{"compound": "(100) face of silicon, 2×1 reconstructed and covered with one hydrogen per dimer atom, after 3.4 hydrogen atoms per square nanometer are swapped for fluorine", "system": "recoil ejection of SiF from the surface, single trajectory, recoil energy 8.689 eV, whole SiF group kicked along the outward surface normal, 3 Si–Si bonds to the surface, group's Si atom 1.51 Å below the topmost atom, 1.18 nm² cell, 0 K", "method": "r2SCAN molecular dynamics", "potential energy change ΔV at 8.8 fs along the trajectory [eV]": 0.97, "potential energy change ΔV at 19.3 fs along the trajectory [eV]": 3.01, "potential energy change ΔV at 29.8 fs along the trajectory [eV]": 4.62, "potential energy change ΔV at 44.8 fs along the trajectory [eV]": 5.45, "potential energy change ΔV at 61.3 fs along the trajectory [eV]": 5.69, "potential energy change ΔV at 79.3 fs along the trajectory [eV]": 6.30}
{"compound": "clean Pt(111)", "system": "one impact of a neutral 6.8 eV Xe atom, incident angle 30° (0° = normal), undeflected path 0.97 Å from one Pt and 1.60 Å from a second, both in the top layer, sample at 0 K, depths referenced to the topmost host atom, negative outward", "method": "r2SCAN molecular dynamics", "remark": "one trajectory, not a mean", "potential energy change ΔV at 129.1 fs along the trajectory [eV]": 2.48, "potential energy change ΔV at 165.1 fs along the trajectory [eV]": 2.05, "potential energy change ΔV at 195.1 fs along the trajectory [eV]": 2.50, "potential energy change ΔV at 225.1 fs along the trajectory [eV]": 2.23, "potential energy change ΔV at 285.1 fs along the trajectory [eV]": 1.90, "potential energy change ΔV at 315.1 fs along the trajectory [eV]": 1.64}
{"compound": "clean W(100)", "system": "one impact of a neutral 8 eV He atom, perpendicular impact on a slab at 0 K, lateral offsets of 0.70 Å from an uppermost W and 1.64 Å from W lying 1.5 Å below the top, depth positive below the highest host atom", "method": "r2SCAN molecular dynamics", "remark": "one trajectory, not a mean", "potential energy change ΔV at 88.6 fs along the trajectory [eV]": 0.23}
{"compound": "hydroxylated α-Al2O3(0001), with 15.3 bridging OH per nm²", "system": "recoil ejection of OH from the surface, 1.37 nm² cell, 0 K, one simulation of a 8.56 eV kick along the outward normal to the whole OH unit, which is anchored by 2 O-Al bonds and whose O sits 0.86 Å below the top atom", "method": "r2SCAN molecular dynamics", "remark": "the fragment may still share charge with the slab where its flight was stopped", "potential energy change ΔV at 49.03 fs along the trajectory [eV]": 5.17, "potential energy change ΔV at 57.86 fs along the trajectory [eV]": 5.42}